DFT results

monoclinic Fe2LiNaS4 (P21, monoclinic) was studied in r2SCAN, where its net magnetic moment μ equals 0.00 Bohr magnetons per atom.
zavaritskite (BiFO) (P4/nmm, tetragonal) was studied in PBEsol, where its net magnetic moment μ equals 0.00 Bohr magnetons per atom.
monoclinic CsI3Ti (C2/m, monoclinic) was studied in r²SCAN+U (remark: the magnetic order is undecided), where its net magnetic moment μ equals 0.00 Bohr magnetons per atom.
tetragonal CsS2Sc (I-42d, tetragonal) was studied in HSE06, where its net magnetic moment μ equals 0.00 Bohr magnetons per atom.
SnRuS (Pmn21) was studied in r2SCAN, where its net magnetic moment μ equals 0.00 Bohr magnetons per atom.
tetragonal LuNi4P2 (P42/mnm, tetragonal) was studied in r2SCAN, where its net magnetic moment μ equals 0.00 Bohr magnetons per atom.
Within r2SCAN, monoclinic CrLi4O6Ti (C2, monoclinic) is found to have a net magnetic moment μ of 0.17 Bohr magnetons per atom.
CuGa3As2Te2 (P-4m2) was studied in r²SCAN+rVV10, where its net magnetic moment μ equals 0.00 Bohr magnetons per atom.
Within r²SCAN+rVV10, orthorhombic OSn (Pmn21, orthorhombic) is found to have a net magnetic moment μ of 0.00 Bohr magnetons per atom.
Re4CoOs2Ir (Amm2) was studied in r2SCAN, where its net magnetic moment μ equals 0.00 Bohr magnetons per atom.
Within r2SCAN, Lu2Ni2Sn (Immm) is found to have a net magnetic moment μ of 0.00 Bohr magnetons per atom.
KCuZrS3 (Cmcm) was studied in PBE, where its net magnetic moment μ equals 0.00 Bohr magnetons per atom.
RbBr5 (P4bm) was studied in r²SCAN+rVV10, where its net magnetic moment μ equals 0.00 Bohr magnetons per atom.
CaIr3GaGe (P-6m2) was studied in r2SCAN, where its net magnetic moment μ equals 0.00 Bohr magnetons per atom.
Within r²SCAN+rVV10, cubic BiCl6Cs2Na (Fm-3m, cubic) is found to have a net magnetic moment μ of 0.00 Bohr magnetons per atom.
Li2NiAlO4 (P2/m) was studied in r²SCAN+U, where its net magnetic moment μ equals 0.00 Bohr magnetons per atom.